Relaxed structures from a DFT study of these cases:
- H in place of one Zr atom 1.1 Å below the Si-terminated ZrSi2(021) surface; axes c < a < b, H sits at the side of the vacancy
- H in place of one Zr atom 4.3 Å below the Si-terminated ZrSi2(021) surface; axes c < a < b, H sits at the side of the vacancy
- H in place of one Zr atom 4.6 Å below the Si-terminated ZrSi2(021) surface; axes c < a < b, H sits at the side of the vacancy

They can include metastable forms, forms that only their symmetry keeps from distorting, and reference structures, such as a clean host or a free molecule. Many lattices were held, and may come from another functional. Learned potentials proposed many of the starting structures, and made any amorphous part.

A slab (1 H, 32 Si and 15 Zr atoms), relaxed in rev-vdW-DF2 with the first 16 atoms held:
48
Lattice="8.4584 0 0 -1.6152 7.2137 0 0 0 25.7" pbc="T T F"
Si 7.926 1.775 5.5
Si 7.119 5.381 5.5
Si 4.59 1.028 5.852
Si 3.782 4.634 5.852
Zr 1.922 0.43 6.544
Zr 1.115 4.037 6.544
Zr 6.049 3.248 6.8
Zr 5.241 6.855 6.8
Si 3.381 2.651 7.493
Si 2.574 6.258 7.493
Si 0.045 1.904 7.844
Si -0.763 5.511 7.844
Si 6.331 1.417 8.789
Si 5.524 5.024 8.789
Si 2.995 0.67 9.141
Si 2.187 4.277 9.141
Zr 0.326 0.069 9.838
Zr -0.488 3.681 9.834
Zr 4.459 2.892 10.143
Zr 3.652 6.5 10.146
Si 1.79 2.299 10.784
Si 0.991 5.901 10.8
Si 6.907 1.547 11.139
Si 6.097 5.15 11.143
Si 4.757 1.064 12.126
Si 3.96 4.685 12.143
Si 1.407 0.315 12.433
Si 0.595 3.941 12.44
Zr 6.4 3.309 13.145
Zr 5.591 6.948 13.122
Zr 2.871 2.545 13.373
Zr 2.059 6.149 13.451
Si 0.251 1.927 14.092
Si -0.607 5.549 14.088
Si 5.3 1.179 14.494
Si 4.574 4.825 14.495
Si 3.031 0.814 15.432
Si 2.414 4.238 15.426
Si 8.253 0.032 15.792
Si 7.328 3.582 15.82
Zr 3.897 6.563 16.424
Zr 4.689 2.947 16.464
H 0.283 3.685 16.57
Zr 0.509 5.781 16.693
Si 7.011 1.543 17.2
Si 6.29 5.318 17.283
Si 3.259 0.88 17.73
Si 2.595 4.292 17.74

A slab (1 H, 32 Si and 15 Zr atoms), relaxed in rev-vdW-DF2 with the first 16 atoms held:
48
Lattice="8.4584 0 0 -1.6152 7.2137 0 0 0 25.7" pbc="T T F"
Si 7.926 1.775 5.5
Si 7.119 5.381 5.5
Si 4.59 1.028 5.852
Si 3.782 4.634 5.852
Zr 1.922 0.43 6.544
Zr 1.115 4.037 6.544
Zr 6.049 3.248 6.8
Zr 5.241 6.855 6.8
Si 3.381 2.651 7.493
Si 2.574 6.258 7.493
Si 0.045 1.904 7.844
Si -0.763 5.511 7.844
Si 6.331 1.417 8.789
Si 5.524 5.024 8.789
Si 2.995 0.67 9.141
Si 2.187 4.277 9.141
Zr 0.328 0.07 9.843
Zr -0.484 3.682 9.842
Zr 4.456 2.893 10.151
Zr 3.649 6.499 10.153
Si 1.795 2.298 10.777
Si 0.994 5.905 10.795
Si 6.888 1.546 11.132
Si 6.081 5.149 11.134
Si 4.746 1.061 12.138
Si 3.94 4.679 12.151
Si 1.41 0.305 12.429
Si 0.591 3.938 12.433
Zr 6.385 3.33 13.136
Zr 5.598 6.938 13.112
Zr 2.852 2.538 13.416
Zr 2.058 6.147 13.467
Si 0.127 1.928 14.017
Si -0.589 5.553 14.092
Si 5.364 1.192 14.493
Si 4.587 4.837 14.504
H 1.453 2.247 14.887
Si 3.189 0.769 15.469
Si 2.43 4.287 15.471
Si 7.445 3.609 15.815
Si 6.662 7.137 15.78
Zr 4.746 2.96 16.438
Zr 3.968 6.588 16.438
Zr 0.548 5.801 16.732
Si 7.161 1.599 17.117
Si 6.338 5.236 17.286
Si 3.301 0.902 17.77
Si 2.576 4.218 17.77

A slab (1 H, 32 Si and 15 Zr atoms), relaxed in rev-vdW-DF2 with the first 16 atoms held:
48
Lattice="8.4584 0 0 -1.6152 7.2137 0 0 0 25.7" pbc="T T F"
Si 7.926 1.775 5.5
Si 7.119 5.381 5.5
Si 4.59 1.028 5.852
Si 3.782 4.634 5.852
Zr 1.922 0.43 6.544
Zr 1.115 4.037 6.544
Zr 6.049 3.248 6.8
Zr 5.241 6.855 6.8
Si 3.381 2.651 7.493
Si 2.574 6.258 7.493
Si 0.045 1.904 7.844
Si -0.763 5.511 7.844
Si 6.331 1.417 8.789
Si 5.524 5.024 8.789
Si 2.995 0.67 9.141
Si 2.187 4.277 9.141
Zr 0.325 0.068 9.834
Zr -0.49 3.682 9.834
Zr 4.459 2.892 10.147
Zr 3.652 6.5 10.146
Si 1.788 2.296 10.775
Si 0.984 5.903 10.804
Si 6.914 1.549 11.145
Si 6.096 5.154 11.147
Si 4.756 1.056 12.12
Si 3.941 4.683 12.124
Si 1.397 0.307 12.432
Si 0.582 3.927 12.434
Zr 5.582 6.943 13.135
Zr 6.377 3.314 13.154
Zr 2.861 2.539 13.366
Zr 2.05 6.141 13.455
Si 0.247 1.952 14.132
Si -0.599 5.55 14.083
Si 5.265 1.169 14.464
Si 4.478 4.804 14.474
Si 3.014 0.81 15.434
Si 2.246 4.159 15.422
Si 6.618 7.124 15.748
Si 7.412 3.594 15.774
Zr 4.7 2.958 16.407
Zr 3.915 6.557 16.411
Zr 0.515 5.8 16.747
Si 7.153 1.594 17.101
Si 6.316 5.222 17.278
Si 3.309 0.889 17.727
Si 2.56 4.223 17.703
H 7.904 1.747 18.398

A slab (1 H, 32 Si and 15 Zr atoms), relaxed in rev-vdW-DF2 with the first 16 atoms held:
48
Lattice="8.4584 0 0 -1.6152 7.2137 0 0 0 25.7" pbc="T T F"
Si 7.926 1.775 5.5
Si 7.119 5.381 5.5
Si 4.59 1.028 5.852
Si 3.782 4.634 5.852
Zr 1.922 0.43 6.544
Zr 1.115 4.037 6.544
Zr 6.049 3.248 6.8
Zr 5.241 6.855 6.8
Si 3.381 2.651 7.493
Si 2.574 6.258 7.493
Si 0.045 1.904 7.844
Si -0.763 5.511 7.844
Si 6.331 1.417 8.789
Si 5.524 5.024 8.789
Si 2.995 0.67 9.141
Si 2.187 4.277 9.141
Zr 0.33 0.086 9.846
Zr -0.485 3.671 9.857
Zr 4.468 2.896 10.111
Zr 3.648 6.497 10.169
Si 0.979 5.903 10.791
Si 1.836 2.31 10.877
Si 6.823 1.517 11.133
Si 6.027 5.155 11.132
Si 4.578 1.173 12.158
Si 3.851 4.513 12.164
Si 1.413 0.312 12.43
Si 0.637 3.912 12.457
Zr 6.394 3.331 13.079
Zr 5.57 6.935 13.127
Zr 2.07 6.147 13.397
Si 0.178 1.95 14.014
Si -0.616 5.555 14.052
Si 5.341 1.241 14.449
Si 4.566 4.768 14.455
H 1.801 1.72 14.74
Si 2.428 4.255 15.317
Si 3.224 0.767 15.352
Si 7.442 3.568 15.772
Si 6.618 7.137 15.798
Zr 3.93 6.543 16.409
Zr 4.732 2.954 16.481
Zr 1.293 2.17 16.618
Zr 0.509 5.785 16.628
Si 7.128 1.593 17.25
Si 6.336 5.197 17.284
Si 3.439 0.74 17.697
Si 2.623 4.4 17.685

A slab (1 H, 32 Si and 15 Zr atoms), relaxed in rev-vdW-DF2 with the first 16 atoms held:
48
Lattice="8.4584 0 0 -1.6152 7.2137 0 0 0 25.7" pbc="T T F"
Si 7.926 1.775 5.5
Si 7.119 5.381 5.5
Si 4.59 1.028 5.852
Si 3.782 4.634 5.852
Zr 1.922 0.43 6.544
Zr 1.115 4.037 6.544
Zr 6.049 3.248 6.8
Zr 5.241 6.855 6.8
Si 3.381 2.651 7.493
Si 2.574 6.258 7.493
Si 0.045 1.904 7.844
Si -0.763 5.511 7.844
Si 6.331 1.417 8.789
Si 5.524 5.024 8.789
Si 2.995 0.67 9.141
Si 2.187 4.277 9.141
Zr 0.341 0.077 9.839
Zr -0.48 3.685 9.851
Zr 4.456 2.892 10.152
Zr 3.661 6.5 10.166
Si 1.711 2.282 10.807
Si 0.994 5.908 10.799
Si 6.883 1.527 11.134
Si 6.086 5.17 11.145
H 3.099 2.553 11.621
Si 4.741 1.122 12.183
Si 3.972 4.62 12.184
Si 1.419 0.314 12.472
Si 0.623 3.929 12.475
Zr 6.43 3.326 13.101
Zr 5.589 6.948 13.143
Zr 2.075 6.149 13.391
Si 0.32 1.961 14.088
Si -0.625 5.546 14.06
Si 5.349 1.24 14.488
Si 4.57 4.775 14.484
Si 3.12 0.844 15.247
Si 2.379 4.189 15.251
Si 7.43 3.563 15.799
Si 6.633 7.167 15.808
Zr 3.906 6.559 16.403
Zr 4.703 2.955 16.472
Zr 0.508 5.792 16.608
Zr 1.269 2.181 16.722
Si 7.107 1.585 17.272
Si 6.328 5.212 17.282
Si 3.432 0.73 17.626
Si 2.614 4.415 17.633

A slab (1 H, 32 Si and 15 Zr atoms), relaxed in rev-vdW-DF2 with the first 16 atoms held:
48
Lattice="8.4584 0 0 -1.6152 7.2137 0 0 0 25.7" pbc="T T F"
Si 7.926 1.775 5.5
Si 7.119 5.381 5.5
Si 4.59 1.028 5.852
Si 3.782 4.634 5.852
Zr 1.922 0.43 6.544
Zr 1.115 4.037 6.544
Zr 6.049 3.248 6.8
Zr 5.241 6.855 6.8
Si 3.381 2.651 7.493
Si 2.574 6.258 7.493
Si 0.045 1.904 7.844
Si -0.763 5.511 7.844
Si 6.331 1.417 8.789
Si 5.524 5.024 8.789
Si 2.995 0.67 9.141
Si 2.187 4.277 9.141
Zr 0.288 0.066 9.84
Zr -0.489 3.677 9.81
Zr 4.461 2.901 10.117
Zr 3.649 6.493 10.144
Si 1.789 2.29 10.768
Si 0.979 5.893 10.765
Si 6.854 1.629 11.157
Si 6.14 5.059 11.209
Si 4.748 1.099 12.111
Si 4.02 4.654 12.167
Si 1.37 0.304 12.444
Si 0.485 3.922 12.426
Zr 5.535 6.948 13.119
Zr 2.834 2.543 13.376
Zr 2.031 6.136 13.356
H 7.188 1.741 13.694
Si -0.68 5.468 14.034
Si 0.277 1.958 14.082
Si 5.277 1.27 14.432
Si 4.757 4.701 14.463
Si 2.451 4.353 15.35
Si 3.147 0.698 15.359
Si 6.583 7.139 15.81
Si 7.357 3.608 15.858
Zr 3.864 6.558 16.384
Zr 4.652 2.928 16.469
Zr 1.239 2.202 16.619
Zr 0.425 5.762 16.63
Si 7.059 1.592 17.229
Si 6.255 5.24 17.354
Si 3.376 0.74 17.692
Si 2.573 4.386 17.694

A slab (1 H, 32 Si and 15 Zr atoms), relaxed in rev-vdW-DF2 with the first 16 atoms held:
48
Lattice="8.4584 0 0 -1.6152 7.2137 0 0 0 25.7" pbc="T T F"
Si 7.926 1.775 5.5
Si 7.119 5.381 5.5
Si 4.59 1.028 5.852
Si 3.782 4.634 5.852
Zr 1.922 0.43 6.544
Zr 1.115 4.037 6.544
Zr 6.049 3.248 6.8
Zr 5.241 6.855 6.8
Si 3.381 2.651 7.493
Si 2.574 6.258 7.493
Si 0.045 1.904 7.844
Si -0.763 5.511 7.844
Si 6.331 1.417 8.789
Si 5.524 5.024 8.789
Si 2.995 0.67 9.141
Si 2.187 4.277 9.141
Zr 0.283 0.063 9.837
Zr -0.487 3.678 9.802
Zr 4.466 2.891 10.111
Zr 3.647 6.499 10.137
Si 1.783 2.291 10.767
Si 0.966 5.9 10.757
Si 6.897 1.662 11.215
Si 6.138 5.044 11.21
Si 4.76 1.106 12.112
Si 3.975 4.638 12.107
Si 1.363 0.302 12.446
Si 0.429 3.892 12.45
Zr 5.523 6.918 13.091
Zr 2.03 6.128 13.34
Zr 2.806 2.529 13.372
Si 0.133 1.922 14.008
Si -0.666 5.533 14.027
Si 5.324 1.239 14.406
Si 4.535 4.755 14.408
H 6.116 3.248 14.967
Si 3.16 0.692 15.33
Si 2.346 4.328 15.332
Si 6.545 7.144 15.775
Si 7.381 3.539 16.047
Zr 4.67 2.935 16.384
Zr 3.849 6.548 16.396
Zr 1.239 2.161 16.593
Zr 0.405 5.77 16.624
Si 7.093 1.495 17.372
Si 6.227 5.261 17.365
Si 3.387 0.755 17.67
Si 2.569 4.36 17.664
